crystal, symmetry, method, result
Sc4CoNi2Rh, R-3m, r2SCAN, real part of the dielectric constant at a wavelength of 633 nm -1.4; imaginary part of the dielectric function at 633 nm 10
Ti6MoZn5, Cmmm, r2SCAN, "CIELAB lightness 78; color coordinate a* 0.00; colour coordinate b* -1; CIE 1976 a,b chroma 1"
YMgZr2Ir4, R-3m, r2SCAN, nearest-neighbour Zr–Ir distance 2.73 Å; nearest-neighbour Mg–Ir distance 2.80 Å; nearest-neighbour Y–Ir distance 2.86 Å
Ba3Sr2, P21/m, r2SCAN, avg. Bader vol. (Ba) 60.7 Å3; avg. Bader vol. (Sr) 67.2 Å3